Computed values

trigonal LaRuBiO₆ (P312)
functional: MACE-MPA-0 (machine-learned potential)
remark: without LO-TO splitting
highest optical phonon frequency at Γ: 608 cm⁻¹

monoclinic PtCd₃ (C2/m)
functional: MACE-MPA-0 (machine-learned potential)
remark: without LO-TO splitting
highest optical phonon frequency at Γ: 150 cm⁻¹